First-principles data

optB88-vdW//r2SCAN+rVV10 gives the reaction [C2H3O2]* + HfCl4 → Cl* + [C2H3O2]HfCl3* at a full inhibitor layer of acetic acid (bound by AcOH + OH* → C2H3O2* + H2O; 3.9 per nm²), less one molecule per cell, on amorphous Ta2O5 with 4.7 OH per nm² (1.27 nm² cell) (remark: not checked against measurements; from a constrained structure, not a true saddle; one patch of a glass that a learned potential made; the slab has a lower form) a transition-state energy (relative to the separated reactants) of -1.78 eV and an activation barrier (from the adsorbed state) of 0.21 eV.
HSE06-D3(BJ)//r2SCAN+rVV10 gives dicarbonyl(cyclopentadienyl)(ethyl)ruthenium adsorbed on a full inhibitor layer of acetylacetone (enol) (bound by Hacac + NH2* → C5H7O2* + NH3; 3.4 per nm²) on amorphous Si3N4 with 4.3 NH2 and 4.3 NH per nm² (1.16 nm² cell) (remark: not checked against measurements; one patch of a glass that a learned potential made; the slab has a lower form) a molecular adsorption energy (negative if bound) of -0.66 eV.
r2SCAN+rVV10 gives the reaction triazole → C2H3N3* (with its ring open; triazole = 1,2,4-triazole) on bare TiN(100) surface (1.16 nm² cell) a N-N distance at the transition state (a bond that the reaction breaks) of 1.80 Å and a lower bound on the transition state's imaginary frequency of 806 cm-1.
r2SCAN on r2SCAN+rVV10 geometries predicts that an O atom (in C3H9HfO3; bonded to C and Hf, and to Hf of the surface; one of 2 alike) of the adsorbed product of the step O-H* + Hf(OMe)4 → O-Hf(OMe)3* + MeOH on OH-terminated m-HfO2(-111) (terminal OH: 2.3 nm⁻², bridging OH: 2.3 nm⁻²) (coverage 0.76 per nm²) (remark: the product may have lower forms) has a Bader charge of O (ground state) of -1.25 e, a Bader charge of O (with the core hole, counting its charge) of -0.73 e, an adsorbate's gain of Bader electrons with the core hole (which overstates the charge transfer) of 0.22 and a range of the initial-state O 1s shifts over the like atoms (highest less lowest) of 0.21 eV.
HSE06-D3(BJ)//r2SCAN+rVV10 gives the reaction PH3(g) → PH2* + H* (dissociative adsorption) at the two atoms of one dimer (bare Si and bare Si) on clean Si(001)-2×1, with one As atom in the nearest like top site that isn't bonded to the site (2.36 nm² cell) (remark: r2SCAN+rVV10 missed its lab check on barriers; the adsorbed state is at another site) an activation barrier (from the adsorbed state) of 0.82 eV.
LAK on r2SCAN geometries gives an In atom (neighbours O at 2.11, 2.13, 2.15, 2.21 and 2.30 Å; nearest metal Ga at 3.04 Å; 2.28 Å from the defect) at an O vacancy (charge +1; the missing O was bonded to 2 In and 2 Zn; nearest metals In at 2.1 Å, Zn at 2.2 Å, In at 2.3 Å, Zn at 2.5 Å and Zn at 3.5 Å) in amorphous 2:1:1 indium-gallium-zinc oxide (remark: not checked against measurements; a learned potential made the glass; it may ionize in a larger cell; the isotropic part lacks core polarization; this form is never the stable one in HSE06) an isotropic ¹¹⁵In hyperfine coupling of 693 MHz, a principal ¹¹⁵In hyperfine value (smallest in size) of 670 MHz, a principal ¹¹⁵In hyperfine value (middle in size) of 670 MHz and a principal ¹¹⁵In hyperfine value (largest in size) of 740 MHz.
r2SCAN ΔSCF on r2SCAN+rVV10 geometries predicts that a C atom (in a molecule with no bond to the surface; bonded to 2 H, C and Ru; one of 2 alike) of intact adsorbed (2,4-dimethylpentadienyl)(ethylcyclopentadienyl)ruthenium on am-SiO2 with a surface OH concentration of 4.1 per nm² (coverage 0.69 per nm²) (remark: not checked against measurements; one small patch, and a learned potential made the glass; the surface is metastable, as it has a lower form) has a core-level C 1s binding-energy shift (relative to C bonded to 2 H, C and Ru in gaseous Ru(EtCp)(dmpd)) of 0.20 eV, an initial-state part of the C 1s shift (relative to C bonded to 2 H, C and Ru in gaseous Ru(EtCp)(dmpd)) of 0.79 eV and a final-state (screening) part of the C 1s shift (relative to C bonded to 2 H, C and Ru in gaseous Ru(EtCp)(dmpd)) of -0.59 eV.
r2SCAN+rVV10//rev-vdW-DF2 predicts that the reaction H2* → 2 H* on Si-terminated C54-TiSi2(111) precovered with 8.8 Si per nm² (1.36 nm² cell) (remark: the same calculation in rev-vdW-DF2 missed its lab check on clean surfaces' barriers; DFT didn't follow the whole path; it binds differently on the clean surface) has an energy of the transition state less that on the clean surface, both relative to the gas of 0.68 eV.
RPBE ΔSCF on r2SCAN+rVV10 geometries gives a C atom (bonded to 2 H and 2 C; one of 2 alike) of intact adsorbed BuOH on half-monolayer (2×1) phase of O in triply coordinated sites on Mo(110) (coverage 0.89 per nm²) (remark: not checked against measurements; the hole is probably overscreened in this small cell) a core-level C 1s binding-energy shift (relative to C bonded to 2 H and 2 C in gaseous BuOH, 1.52 and 1.52 Å from its heavy neighbours, after adding the adsorbate-free surface's work function) of -0.17 eV.
HSE06 predicts that one N atom replacing one O atom in a-InGaZnO4 at a reduced density of 5.53 g/cm³ (at an O site originally bonded to Ga at 1.83 Å, Zn at 1.98 Å, In at 2.16 Å, Zn at 2.49 Å) (remark: a learned potential made the glass; not checked against measurements, and a related check on crystals missed; one site in one model) has a reaction energy of filling the O vacancy (negative if favourable) (from ½N2, charge 0 when empty and -1 when filled, Fermi level at the conduction band minimum) of -0.01 eV and a reaction energy of filling the O vacancy (negative if favourable) (from ½N2, charge +2 when empty and -1 when filled, Fermi level at the conduction band minimum) of -0.98 eV.
r2SCAN+rVV10 gives P42/nmc-phase Hf0.5Zr0.5O2 with 6.25% La and 3.12% Ge cation substitution, compensated by vacancies on 1.56% of the O sites (stress-free, one quasi-random Zr15Hf14La2GeO63 cell) an effective coordination number of Ge of 4.0, a mean bond length of Ge of 1.784 Å, an effective coordination number of O of 3.2 and a mean bond length of O of 2.130 Å.
HSE06 on r2SCAN geometries gives a Zn atom (bonded to 3 O and 1 H; to 5 O without the defect; 1.74 Å from the defect) at an O vacancy holding one H (charge -1; as H on metal; the missing O was bonded to 1 In and 3 Zn; nearest metals Zn at 1.5 Å, Zn at 2.0 Å, Zn at 2.1 Å, In at 2.1 Å and In at 3.5 Å) in amorphous InZnO_x (In/Zn = 1/3) (remark: such values missed their lab check; a learned potential made the glass; it may ionize in a larger cell; metals trap two of the electrons, and in HSE06 such forms are almost never as stable as charge +1) a quadrupole coupling C_Q of ⁶⁷Zn of -16.0 MHz.
DD-RSH-CAM predicts that Mn replacing C in 3C-SiC has a distance from the Mn atom to its nearest neighbour, C (charge +3) of 2.08 Å, a displacement of the Mn atom from the lattice site (charge +3) of 1.40 Å, a distance from the Mn atom to its nearest neighbour, C (charge +2) of 2.10 Å, a displacement of the Mn atom from the lattice site (charge +2) of 1.42 Å, a distance from the Mn atom to its nearest neighbour, Si (charge +1) of 2.20 Å and a displacement of the Mn atom from the lattice site (charge +1) of 1.15 Å.
r²SCAN predicts that off-center F on Al's site in Ru2Al3 [I4/mmm] (the 4e Al site) has a relaxation volume (245-site supercell) of -1.0 Å³, a distance from the defect atom to the nearest Al atom of 2.02 Å, a displacement of the F defect atom from the center of its site of 0.93 Å and a Bader charge of the F defect atom of -0.93 e.
harmonic transition-state theory on RPBE//rev-vdW-DF2 predicts that the reaction cyclo[CH(SiCl2)CHCHCHCH]* → cyclo[CH(SiCl)CHCHCHCH]* + Cl* on Sc/Si-terminated ScSi(010) (axes c < a < b) (remark: the program warned about an electronic state; the saddle is mainly another motion than the bond's breaking; further bonds break past the saddle) has a log10 of the forward rate constant in s⁻¹ (200 °C) of 7.3, a log10 of the forward rate constant in s⁻¹ (300 °C) of 8.2, a log10 of the forward rate constant in s⁻¹ (400 °C) of 8.8 and a log10 of the backward rate constant in s⁻¹ (300 °C, per site at unit coverages) of 10.6.
PBEsol on HSE06 geometries gives Al on Zn's site next to a vacancy of Zn in wurtzite ZnO [P63mc] (charge 0, spin 1/2, about C1 symmetry, nucleus: Al with 4 O at 1.73 to 1.80 Å, part of the defect, 5.26 Å from the atom with the most spin) (remark: the isotropic part lacks core polarization) an isotropic ²⁷Al hyperfine coupling a of -0.33 MHz and an axial ²⁷Al hyperfine coupling b (A∥ = a + 2b) of 0.08 MHz.
HSE06 on r2SCAN geometries gives an H atom (of a hydroxyl; nearest O at 0.975 and 1.89 Å; its O has Ga at 1.95 Å (which has 5 O), Ga at 1.96 Å (5 O)) at interstitial H (charge +1; as a hydroxyl; nearest metals Ga at 2.3 Å, Ga at 2.4 Å, Ga at 2.5 Å, Ga at 2.7 Å and Ga at 3.1 Å) in non-crystalline Ga2O3 (remark: such values missed their lab check, which had only other elements; a learned potential made the glass) a quadrupole coupling C_Q of ²H of 0.257 MHz and a field-gradient asymmetry η of 0.09.
ωB97M(2)//PBE0-D3(BJ) predicts that the gas-phase reaction CF2Cl2 → CFCl2 + F has a bond dissociation enthalpy at 298 K of 477.2 kJ/mol.
r2SCAN+SOC gives Pu2C3-type Y2C3 (r2SCAN structure) a mean Fermi velocity of 2.08 ×10⁵ m/s.
r²SCAN gives Zr3In [Pm-3m] (r2SCAN structure) a mean Fermi velocity of 4.26 ×10⁵ m/s.
r2SCAN+rVV10 in VASP gives CH2 adsorbed on the clean Co(0001) surface (coverage 1.19 per nm², intact) (remark: this method missed its lab check) an adsorption energy (negative if bound) of -3.97 eV.
LAK on r2SCAN geometries predicts that an In atom (bonded to 5 O; 2.23 Å from the defect) at an O vacancy (charge 0; the missing O was bonded to 4 In; nearest metals In at 1.6 Å, In at 1.8 Å, In at 2.2 Å, In at 2.5 Å and In at 3.6 Å) in non-crystalline In2O3 (remark: such values missed their lab check, which had only other elements; a learned potential made the glass) has a quadrupole coupling C_Q of ¹¹⁵In of -155 MHz.
HSE06-D3(BJ)//r2SCAN+rVV10 predicts that the etch reaction GaF3(s) + 3 HCOOH(g) → Ga(HCOO)3(g) + 3 HF(g) of bulk GaF3 [R-3c] (remark: only r2SCAN+rVV10 has a lab check's verdict) has an overall reaction energy per atom removed of 1.94 eV.
HSE06-D3//r2SCAN+rVV10 predicts that trifluoroacetylacetone (enol) adsorbed on Si(100)-(2×1), with one Cl on each dimer atom (coverage 0.85 per nm², intact) (remark: not checked against measurements) has an adsorption energy (negative if bound) of -0.39 eV.
r²SCAN gives P at the W Σ3 (111) symmetric tilt GB with [1-10] tilt axis (bcc) (most stable interstitial site, one solute atom per 0.70 nm²) (remark: this method missed its lab check) a segregation energy from a substitutional site in bulk W (negative if bound) of -2.90 eV.
rev-vdW-DF2 predicts that Ru(Me-amd)2(CO)2 adsorbed on Ru(0001) precovered with 10.1 H per nm² (1.59 nm² cell, Me-amd: N,N'-dimethylacetamidinate) (remark: the search may have missed a lower arrangement of the layer) has a net Bader charge on the adsorbate of -0.83 e, a work function change on adsorption of -1.50 eV and a highest harmonic wavenumber of the adsorbate of 3052 cm-1.
scalar-relativistic r2SCAN gives an isolated pair of neutral K and V atoms (lowest electronic state found, spin-unrestricted) an expectation value of S² (1.1 Å apart) of 6.01, an expectation value of S² (1.2 Å apart) of 6.01, an expectation value of S² (1.3 Å apart) of 6.01, an expectation value of S² (1.4 Å apart) of 6.02, an expectation value of S² (1.5 Å apart) of 6.04 and an expectation value of S² (1.6 Å apart) of 6.06.
rev-vdW-DF2 gives a bilayer of H-MoSTe (S-Mo-Te from the bottom) on WSe2 sliding from AbA BaB to AbA CbC stacking (sites lettered from the bottom, anions in capitals, strained to a common lattice) (remark: not checked against measurements) a lattice constant of 3.319 Å, a change in the electrostatic potential step (vacuum above minus below) of -51.9 mV and a switchable 2D polarization (half the magnitude of the change in the vertical dipole per area) of 0.230 pC/m.
HSE06 gives a Co interstitial in wurtzite AlN (with the pure elements as reservoirs) (remark: a lower state may be missing; a hybrid suits this metal reservoir poorly; not checked against measurements) a formation energy with Fermi level in mid gap of 4.23 eV, a most stable charge with Fermi level in mid gap of 1 e, a formation energy with Fermi level at valence band top (charge +3) of -0.01 eV, a formation energy with Fermi level at valence band top (charge +2) of 0.03 eV, a formation energy with Fermi level at valence band top (charge +1) of 1.43 eV and a formation energy with Fermi level at valence band top (charge 0) of 5.80 eV.
rev-vdW-DF2 predicts that H adatom on free-standing monolayer 2H-WS2 (remark: not checked against measurements) has a formation energy when neutral (from H2 gas) of 1.88 eV.
r²SCAN gives Tc replacing Ga in wurtzite GaN (in its lowest form at each charge) (remark: not checked against measurements) a relaxation volume (charge +2, Fermi level at the valence band top) of 5.3 Å³, a relaxation volume (charge +2, Fermi level at the conduction band bottom) of 16.7 Å³, a slope of the formation energy with tensile biaxial strain in the (001) plane (charge +2, Fermi level at the valence band top) of -177 meV/% and a slope of the formation energy with tensile strain under uniaxial stress along [100] (charge +2, Fermi level at the valence band top) of -60 meV/%.
r2SCAN+rVV10 gives Mg replacing Ge in cristobalite-like GeSe2 [I-42d] a unpaired electrons (charge 0) of 0.0, a unpaired electrons (charge -1) of 1 and a unpaired electrons (charge -2) of 0.0.